Formula & Space group & Case & Method & Remark & Result \\
\hline
zinc-blende Si$_{0.5}$Ge$_{0.5}$ & - & Ga–F complex (Ga$_{Si}$–F$_{i}$), an ordered alloy & r²SCAN & Ga_Si–F_i(0) can rearrange into a lower defect; Ga_Si–F_i can rearrange into a lower defect & transition level above valence band (0/-2) 0.52 eV \\
EuPt2Si2 & P4/nmm & - & r²SCAN & - & volume 17.8 Å³ per atom \\